Simulation summary

r2SCAN run on LiInSSe in I212121, uniaxial strain ε = +3% along [100] finished: lowest optical phonon at the zone centre (negative if imaginary) = 78.01 cm⁻¹, mean electronic relative permittivity = 4.965, long-wavelength refractive index (mean over directions) = 2.228
HISS run on VCoGa2 in P4/mmm finished: computed band gap = 0.00 eV
PET-OMat-S (machine-learned potential) run on Mo2RuNi in I4/mmm finished: lowest optical phonon at the zone centre (negative if imaginary) = 155.5 cm⁻¹
OFR2 run on Pt2B in P63/mmc, (0001) plane strained biaxially by +2.25%, remaining dimensions unchanged finished: density of states within about 0.2 eV of the Fermi level = 0.562 states/eV per atom, energy relative to the unstrained cell = 17.75 meV/atom, mean in-plane stress, positive in tension = 9.765 GPa
HSE06 run on Y2Hf2O7 in C2/m finished: volume = 16.2 Å³/atom
LDA+SOC run on MgHfN2 in P3m1 finished: computed smallest direct gap = 3.076 eV
rev-vdW-DF2 run on AlNH2 in P3m1 finished: volume = 9.8 Å³/atom
AM05 run on W2Nb4C5Si in P3m1 (remark: doubtful: it includes the strain energy of another functional's geometry) finished: formation energy = -0.21 eV/atom